Calculated properties

cuprite (dicopper oxide), uniaxial strain ε = -0.75% along [001] | rigid-ion Morse (force field) | lowest zone-centre optic mode frequency (negative when imaginary) -35.13 cm^-1
ordered YSc0.5In0.5N2 (R3m), (0001) plane strained biaxially by -4.5%, remaining dimensions unchanged | PBEsol | lowest zone-centre optic mode frequency (negative when imaginary) 106.6 cm^-1
Ga2AlBAs4 (Cm) | MACE-MPA-0 (machine-learned potential) | lowest zone-centre optic mode frequency (negative when imaginary) 71.40 cm^-1
Fe6CoNi (Amm2) | EAM (force field) | lowest zone-centre optic mode frequency (negative when imaginary) 98.85 cm^-1
Cd2HgZn3S6 (P3m1) | Stillinger-Weber (force field) | lowest zone-centre optic mode frequency (negative when imaginary) 37.16 cm^-1
trigonal tellurium (P3_121), -1% biaxial strain parallel to (10-10) | LDA | lowest zone-centre optic mode frequency (negative when imaginary) 78.72 cm^-1
ordered W0.5Mo0.5O2 (Cmmm), uniaxial strain ε = -1.5% along [010] | PBE | lowest zone-centre optic mode frequency (negative when imaginary) 128.7 cm^-1
In8TeSSe6 (R3m) | PET-OMat-S+D3(BJ) (machine-learned potential) | lowest zone-centre optic mode frequency (negative when imaginary) 38.81 cm^-1
H2CdO2, sheet, -1% biaxial strain in its plane | PBEsol | lowest zone-centre optic mode frequency (negative when imaginary) 223.3 cm^-1
3C-silicon carbide, +1% biaxial strain parallel to (111) | PBEsol | lowest zone-centre optic mode frequency (negative when imaginary) 766.0 cm^-1
LiAu2SbI6 (P4/m) | SevenNet-l3i5+D3(BJ) (machine-learned potential) (remark: doubtful: it relaxed to a cell whose proportions differ from the given one's by over 8%) | lowest zone-centre optic mode frequency (negative when imaginary) -60.31 cm^-1
GeSb2Se2Te2 (Imm2) | PET-MAD-S 1.6 (machine-learned potential) | lowest zone-centre optic mode frequency (negative when imaginary) -107.3 cm^-1
MgW (Cmmm), -1.5% biaxial strain in the (001) plane | PET-OMAD-S (machine-learned potential) | lowest zone-centre optic mode frequency (negative when imaginary) 106.3 cm^-1
ordered GeS0.5Se0.5, atomically thin sheet, biaxial strain ε_∥ = +2.4% | PET-MAD-S 1.6 (machine-learned potential) (remark: doubtful: it relaxed to a cell whose proportions differ from the given one's by over 8%) | lowest zone-centre optic mode frequency (negative when imaginary) 90.40 cm^-1
ordered Ba0.5Sr0.5RuO3 (Imm2) | MACE-MPA-0 (machine-learned potential) | lowest zone-centre optic mode frequency (negative when imaginary) -30.95 cm^-1
tin ditelluride, atomically thin sheet | PET-OMAD-S (machine-learned potential) | lowest zone-centre optic mode frequency (negative when imaginary) 73.77 cm^-1
MgZnO2 (P3m1) | PBEsol | lowest zone-centre optic mode frequency (negative when imaginary) 128.5 cm^-1
Na6GeS (P-6m2) | PET-OMat-S (machine-learned potential) | lowest zone-centre optic mode frequency (negative when imaginary) 54.18 cm^-1
RhIrO4 (Cmmm) | PBEsol | lowest zone-centre optic mode frequency (negative when imaginary) 158.3 cm^-1
MgCdPI (P3m1), +0.5% biaxial strain in the (0001) plane | PET-OMAD-S+D3(BJ) (machine-learned potential) | lowest zone-centre optic mode frequency (negative when imaginary) 33.14 cm^-1
GaS (P-6m2), on the lattice of GaSe | PBE+D3(BJ) | lowest zone-centre optic mode frequency (negative when imaginary) 14.43 cm^-1
InGa2PAs2 (P3m1), uniaxial strain ε = +3% along [11-20] | r2SCAN | lowest zone-centre optic mode frequency (negative when imaginary) 47.78 cm^-1
AgBiAsI (R3m), lattice fixed to that of AgBiPI | r2SCAN+D4 | lowest zone-centre optic mode frequency (negative when imaginary) 54.03 cm^-1
GeHf2N4 (Pm) | PET-OMat-S (machine-learned potential) | lowest zone-centre optic mode frequency (negative when imaginary) 55.49 cm^-1